rhombohedral CsNdS$_{2}$ [No. 166] | r²SCAN | max. atomic spin moment m$_{s}$: 3.012 Bohr magnetons
rhombohedral RbCrS$_{2}$ [No. 160], -2% biaxial strain in the (10-10) plane | GGA-PBEsol | max. atomic spin moment m$_{s}$: 2.822 Bohr magnetons | E$_{strained}$ − E$_{unstrained}$: 6.538 meV atom⁻¹ | half-trace of the in-plane stress tensor (compression negative): -2.582 GPa
rhombohedral Mn$_{3}$Mg$_{2}$STe$_{4}$ [No. 160] | GGA-PBEsol (remark: not the ground state) | max. atomic spin moment m$_{s}$: 4.394 Bohr magnetons
CaNi4O8 [R-3m], +0.5% biaxial strain in the (0001) plane | r²SCAN | max. atomic spin moment m$_{s}$: 1.688 Bohr magnetons | E$_{strained}$ − E$_{unstrained}$: 0.602 meV atom⁻¹ | half-trace of the in-plane stress tensor (compression negative): 1.662 GPa
La5YMo2O12 [P1] | GGA-PBEsol (remark: not the ground state; doubtful: two programs disagree under PBEsol) | max. atomic spin moment m$_{s}$: 1.844 Bohr magnetons
cubic Mn$_{2}$CoAl [No. 216], +3% biaxial strain in the (110) plane, other dimensions held | rev-vdW-DF2 | max. atomic spin moment m$_{s}$: 3.272 Bohr magnetons
tetragonal YFe$_{2}$SiGe [No. 107] | LDA (remark: doubtful) | max. atomic spin moment m$_{s}$: 0.000 Bohr magnetons
monoclinic LiLu$_{2}$RuO$_{6}$ [No. 14] | LAK | max. atomic spin moment m$_{s}$: 2.174 Bohr magnetons
cubic MnTiF$_{6}$ [No. 225], +1% uniaxial strain along [111] | LAK | max. atomic spin moment m$_{s}$: 4.615 Bohr magnetons
NaGdSe2 [R-3m] | mTASK | max. atomic spin moment m$_{s}$: 6.803 Bohr magnetons
rhombohedral Ce$_{6}$IrO$_{12}$ [No. 148] | r²SCAN | max. atomic spin moment m$_{s}$: 0.494 Bohr magnetons
Sr2Mn2OTe2F2 [I4/mmm], -0.5% uniaxial strain along [110] | r2SCAN+rVV10 | max. atomic spin moment m$_{s}$: 4.124 Bohr magnetons | E$_{strained}$ − E$_{unstrained}$: 0.151 meV atom⁻¹ | σ$_{uniaxial}$ (tensile > 0): -0.497 GPa
trigonal NbReSSe$_{3}$ [No. 156] | r2SCAN+rVV10 | max. atomic spin moment m$_{s}$: 0.666 Bohr magnetons
rhombohedral KLu$_{2}$FeO$_{6}$ [No. 148] | r2SCAN+rVV10 | max. atomic spin moment m$_{s}$: 2.517 Bohr magnetons
tetragonal Tl$_{2}$MnCl$_{5}$Br [No. 107] | r2SCAN0 | max. atomic spin moment m$_{s}$: 3.380 Bohr magnetons
La2Mn2O3S2 [I4/mmm] | PBEsol+SOC | max. atomic spin moment m$_{s}$: 4.137 Bohr magnetons | maximum absolute local orbital moment: 0.001 Bohr magnetons